DFT results

crystal	space group	case	method	remark	result
(1 0 0)-oriented NaAg4Cl5 surface	I4/mmm, #139	7.7 Å thick layer	vdW-DF-cx	doubtful: it includes the strain energy of another functional's geometry	surface energy 0.52 J/m2
(0 1 0)-oriented HfNb2P surface	Cmcm, #63	4.9 Å thick layer	DFT-PBEsol	-	work function 3.77 eV
Mg2La	P6_3/mmc, #194	V_{Mg}[0] (site 1 of 2), La-rich environment, 36 atoms per supercell	rMS-RPBEl	doubtful: it includes the strain energy of another functional's geometry	formation energy 1.08 eV
NaMnSi2O6 pyroxene	-	V_{O}[0] (site 1 of 3), cell size N_atoms = 40	r²SCANh	-	calculated widest gap near the Fermi level 1.501 eV; calculated gap between filled and empty levels 1.501 eV; net spin moment of the cell 16 μB; largest spin moment on one atom 4.116 μB
Sr2PdGa10	I4/mmm, #139	-	r²SCAN+rVV10	-	calculated band gap 0.00 eV
(1 1 0)-oriented MnCu3Al4 surface	P4/mmm, #123	4.1 Å thick layer	DFT-PBEsol	-	density of states within about 0.2 eV of the Fermi level 0.427 states/eV per atom; largest spin moment on one atom 3.045 μB
Ba3BiO	Pm-3m, #221	Ge_{Bi}, substituted fraction x = 1/8	DFT-HSE06	doubtful	substitution energy 0.88 eV
(1 0 0)-oriented SrSnS2F surface	P4/nmm, #129	7.8 Å thick layer	DFT-r2SCAN	-	ionization energy 5.33 eV
CdHg2Te3	Pmm2	I substituting for Te (site 2 of 4), 1 in 12	DFT-PBEsol	doubtful	substitution energy 0.01 eV
D022 VPt3	-	Zr_{Pt} (site 2 of 2), substituted fraction x = 1/27	r²SCAN+D3(BJ)-ATM	-	substitution energy -1.39 eV
CoPtCu4	P-3m1	(10-10) surface, 9.0 Å film	DFT-PBEsol	-	surface energy 1.92 J/m2
Ta2RuNi5	Cmmm	-	rev-vdW-DF2	-	density of states within about 0.4 eV of the Fermi level 0.578 states/eV per atom
(1 1 0)-oriented Ir2AuZn3 surface	P4/mmm, #123	8.7 Å thick layer	DFT-r2SCAN	-	surface energy 1.58 J/m2
MoIr4Rh2Ga	P4/mmm	-	r²SCAN+D3(BJ)	-	formation energy -0.32 eV/atom
FePd9Ag2	P4/mmm, #123	Fe_{Ag}[0], cell size N_atoms = 24	DFT-r2SCAN	-	mean outward shift of the defect site's first shell of neighbours -0.042 Å; largest shift of a host atom 0.068 Å
Al5PSb4	Cm	As substituting for P, 1 in 5	DFT-r2SCAN	-	substitution energy 0.06 eV
Zr2AuZn	P4/mmm, #123	-	DFT-r2SCAN	-	volume 19.0 Å³/atom
(0 1 0)-oriented SrZn2Al5 surface	Immm, #71	7.3 Å thick layer	r²SCAN+SOC	-	work function 3.90 eV
MgCu5	F-43m	Pb substituting for Mg, 1 in 4	GAM	-	density of states within about 0.4 eV of the Fermi level 0.331 states/eV per atom
Gd3Cu3Sb4	I-43d, #220	Si_{Sb}, substituted fraction x = 1/16	DFT-HSE06	doubtful	calculated widest gap near the Fermi level 0.486 eV
Hf2PbC (hafnium lead carbide)	P6_3/mmc, #194	(11-20) face, 6.7 Å thick layer	DFT-HSE06	doubtful: the k-mesh, or the interpolation on it, may be too coarse	density of states within about 0.2 eV of the Fermi level 0.362 states/eV per atom
MnFe2Co3Ni4	Pmm2, #25	-	MEAM (force field)	-	shear modulus (Hill average) 77.48 GPa; Young's modulus (Hill average) 204.5 GPa; highest zone-centre vibration of the computed cell 296.5 cm⁻¹; energy of mixing from MnFe5Ni4 and MnCo5Ni4 in the Pmmm structure -10.52 meV/atom; Poisson's ratio (Hill average) 0.320; longitudinal speed of sound in a polycrystal 5.872 km/s
ZnInAsSe	R3m	-	PET-MAD-S 1.6+D3(BJ) (machine-learned potential)	-	lowest optical phonon at the zone centre (negative if imaginary) 48.94 cm⁻¹
ScF3 (scandium(III) fluoride)	Pm-3m, #221	Pb_{Sc}, substituted fraction x = 1/8	optB86b-vdW	-	net spin moment of the cell 0.925 μB; largest spin moment on one atom 0.323 μB